DFT results

compound  space group  system  method  remark  surface energy [J/m²]
purple plague (Al2Au)  Fm-3m  (111) surface, 17.3 Å film  GGA-PBEsol  -  1.2
ordered Cd0.25Zn0.75O(11-20)  P3m1, no. 156  4.9 Å thick film  MACE-MPA-0 (machine-learned potential)  -  0.8
perovskite MgNaF3(001)  Pnma, no. 62  10.7 Å thick film  r²SCAN  -  0.8
ordered AlP0.6As0.4(100)  Imm2, no. 44  4.0 Å thick film  r²SCAN  doubtful: it includes the strain energy of another functional's geometry  0.8
orthorhombic FeB4(010)  -  10.5 Å thick film  GGA-PBEsol  doubtful  3.9
B1 AlAs(001)  -  10.6 Å thick film  PET-OMAD-S (machine-learned potential)  -  0.4
ordered In0.75Ga0.25Sb(010)  Cm, no. 8  6.9 Å thick film  PET-OMat-S (machine-learned potential)  -  0.4
wurtzite AlN(11-20)  -  9.3 Å thick film  LAK  doubtful: it includes the strain energy of another functional's geometry  2.5